Simulation summary

## bare TiN(100), surface Ti atom (bonded to 5 N and H; 0.1 Å below the adsorbate-free surface's top heavy atom) beside the adsorbed product of the step SiH2(NEt2)2 → SiH2(NEt2)* + NEt2*, coverage 0.86 per nm²
r²SCAN ΔSCF on r²SCAN+rVV10 geometries results
remark: its lab check passed, but had no case like this; the program warned about the relaxation's electronic state; its calibration, in a metal, may not carry over; the product may have lower forms
core-level Ti 2p3/2 binding energy (from the Fermi level, calibrated to one measured line): 454.60 eV